Rh2ZnTe (space group No. 129), (001) facet by r²SCAN -> surface energy 0.06 J/m2
Y2OsPtAl2 (space group No. 26), (121) facet by r²SCAN -> surface energy 1.49 J/m2
CaBi2O4 (space group No. 166), (0001) facet by r2SCAN+U -> surface energy 0.04 J/m2
Cu12Al (space group No. 204), (321) facet by r²SCAN -> surface energy 1.65 J/m2
Co4AgSb12 (space group Im-3), (310) surface, no spin by r²SCAN -> surface energy 0.87 J/m2
Li5RhPd4In6 (space group No. 216), (331) facet by r2SCAN+rVV10 -> surface energy 1.06 J/m2
CuIr2O6 (space group No. 150), (20-21) facet by r²SCAN -> surface energy 1.53 J/m2
Mg2Nb5Ir5Zn3Sb2 (space group Imm2), (051) surface by r²SCAN (remark: may be polar) -> surface energy 1.77 J/m2
Li4Ca4Si2S5 (space group No. 164), (01-15) facet by r²SCAN -> surface energy 0.62 J/m2
CoNiBe2 (space group No. 225), (331) facet, non-spin-polarized by r²SCAN -> surface energy 3.36 J/m2
K2SbOF5 (space group No. 144), (10-10) facet by r2SCAN+rVV10 -> surface energy 0.32 J/m2
Zn4(O2)(SeO4)3 (space group No. 82), (112) facet by r²SCAN (remark: may be polar) -> surface energy 0.42 J/m2